crystal; space group; system; functional; remark; result
Rh9Co2Zn; P4/mmm; neutral Co vacancy, 48-atom cell; r²SCAN; -; "density of electronic states g(E) within roughly 0.4 eV on either side of the Fermi level 1.060 states/eV per atom; spin polarisation of the electronic states near the Fermi level -23.73 %; net spin magnetisation per cell 29 μ_B; maximum local spin moment 2.276 μ_B"
Sn3GeO8; Pmmm; N replacing O (site 4 of 4), 1/16 substitution; HSE06@PBE; doubtful: differences from other cells or methods may come from unequal k-meshes, smearings or other settings; maximum local spin moment 0.302 μ_B
Ga5InSb6; R3; neutral Ga self-interstitial, supercell of 24 atoms; GGA-PBEsol; -; theoretical energy gap between occupied and unoccupied states 0.000 eV
Al2Ni3Co2; C2/m; -; GGA-PBEsol; -; total magnetic moment per atom 0.44 μB/atom